{"compound": "hydrogen-terminated germanium (100)-(2×1) with one hydrogen atom at each end of every dimer", "system": "band of the skeletal bend at N bonded to two C and Hf (mixed with the skeletal bend at Hf bonded to Ge and three N; N-C stretch of CH3 bonded to N; the highest in wavenumber of 3 such; one mode per cell) at the reacting site after the step Ge-H* + Hf(NEtMe)4 → Ge-Hf(NEtMe)3* + HNEtMe, A_cell = 1.3 nm²", "method": "PBEsol", "remark": "not checked against measurements; the product may have lower forms", "surface-normal component of the infrared intensity per cell [km/mol]": 5.3}
{"compound": "β-Si3N4(0001) functionalized with NH2 at 6.0/nm² and NH at 6.0/nm²", "system": "band of the N-H stretch of weakly hydrogen-bonded NH bonded to two Si (9 modes per cell), A_cell = 1.5 nm²", "method": "PBEsol", "remark": "not checked against measurements; rough, from few k-points", "infrared intensity per cell, sum of the two in-plane polarizations [km/mol]": 3900}
{"compound": "amorphous SiO2 with 4.1 OH per nm²", "system": "band of the O-H stretch of hydrogen-bonded OH bonded to Si (one mode per cell) at the reacting site before the step O-H* + O-Hf(NEtMe)3* → (O)2Hf(NEtMe)2* + HNEtMe (earlier: Hf(NEtMe)4 binds at O-H and loses NEtMe as HNEtMe), 1.5 nm² cell", "method": "rev-vdW-DF2", "remark": "not checked against measurements; one small patch, and a learned potential made the glass", "surface-normal component of the infrared intensity per cell [km/mol]": 280}
{"compound": "otherwise H-covered Si(001)-2×1, with its top layer of Ge", "system": "band of the antisymmetric stretch of H bonded to B and Ge (mixed with the symmetric stretch of H bonded to B and Ge; one mode per cell) at the reacting site after the step B2H6(g) → BH3* + BH3(g) (at the two atoms of one dimer (bare Ge and bare Ge)), A_cell = 2.4 nm²", "method": "r²SCAN+rVV10", "remark": "not checked against measurements; this method's intensities are noisy on Si and Ge, and weak ones by twofold or more; the product may have lower forms", "surface-normal component of the infrared intensity per cell [km/mol]": 8.5}
{"compound": "hydroxyl-covered (0001) face of alpha-Al2O3 with 15.3 bridged OH groups/nm²", "system": "band of the bend of OH bonded to two Al (the 3rd highest in wavenumber of 4 such; 2 modes per cell) at the reacting site after the step O-H* + MoOCl4 → O-MoOCl3* + HCl, A_cell = 1.4 nm²", "method": "PBEsol", "remark": "not checked against measurements; the product may have lower forms; less sure, as it couples to atoms that were held; rough, from few k-points", "infrared intensity per cell, sum of the two in-plane polarizations [km/mol]": 490}
{"compound": "hydroxylated monoclinic HfO2(-111) slab carrying 2.3 bridging and 2.3 terminal OH groups per square nanometer", "system": "band of the bend of OH bonded to two Hf (the 3rd highest in wavenumber of 5 such; one mode per cell) at the reacting site after the step O-H* + HfI4 → O-HfI3* + HI, A_cell = 1.3 nm²", "method": "PBEsol", "remark": "not checked against measurements; the product may have lower forms; rough, from few k-points", "infrared intensity per cell, sum of the two in-plane polarizations [km/mol]": 150}